| formula | symmetry | theory | result |
|---|---|---|---|
| Cs2LaGdS4 | P-3m1 | r2SCAN+rVV10 | E_form -2.16 eV per atom |
| TaVMoRu | P4mm | r2SCAN | reflectivity (450 nm) 59 %; reflectivity (550 nm) 61 %; reflectivity (633 nm) 63 %; reflectivity (650 nm) 64 % |
| orthorhombic NaCaPaO4 | Imma, orthorhombic | r2SCAN shifted to the HSE06 gap | direct absorption edge (α = 1 μm⁻¹) 5.41 eV; calculated absorption onset energy minus bandgap 0.16 eV; direct absorption edge (α = 10 μm⁻¹) 6.33 eV; α_direct at λ = 589 nm 0.00 per μm; ideal solar conversion efficiency of a 0.5 micron thick PV cell without phonon-assisted absorption 0.0 % |
| Mg2Pd2Bi | P4/mbm | r2SCAN | principal component of the electric field gradient at the magnesium site 1.56 ×10²¹ V/m²; asymmetry parameter η of the Mg EFG tensor 0.52; magnitude of CQ(Mg) 7.52 MHz; highest pure quadrupole resonance frequency of magnesium 2.15 MHz; principal component of the electric field gradient at the palladium site -1.81 ×10²¹ V/m²; asymmetry parameter η of the Pd EFG tensor 0.30 |